Calculated properties

We ran DFT (PBEsol) on CuRhAl2 (P4/mmm) and found that its electronic DOS in a window of about ±0.2 eV centered on the Fermi energy is 0.366 states/eV per atom, its average electron speed at the Fermi level is 6.877 10⁵ m/s, its VRH shear modulus G is 60.80 GPa, its modulus of elasticity (Hill average) is 163.2 GPa, its elastic constant C11 is 287.6 GPa and its elastic constant C12 is 73.59 GPa.

We ran revPBE on LaZn (Pm-3m) (-1.5% biaxial strain in the (110) plane, other dimensions held) and found that its electronic DOS in a window of about ±0.2 eV centered on the Fermi energy is 1.016 states/eV per atom, its average electron speed at the Fermi level is 4.161 10⁵ m/s, its strain energy per atom is 3.111 meV atom⁻¹ and its half-trace of the in-plane stress tensor (compression negative) is -1.581 GPa.

When Zr2Ni (I4/mcm) is calculated with DFT (LDA), the electronic DOS in a window of about ±0.2 eV centered on the Fermi energy is 0.969 states/eV per atom.

When Ga3Ni2 (P-3m1) (biaxially strained by +2% in the (0001) plane, cell otherwise fixed) is calculated with LDA+SOC, the electronic DOS in a window of about ±0.2 eV centered on the Fermi energy is 0.293 states/eV per atom.